First-principles data

C at the bcc Mo Σ5 (210)[001] symmetric tilt GB, one solute per 0.89 nm² of boundary area
functional: r²SCAN
remark: not checked against measurements
free surface segregation energy E_seg (bulk Mo interstitial reference, most stable site on either fracture surface, exothermic negative): -2.52 eV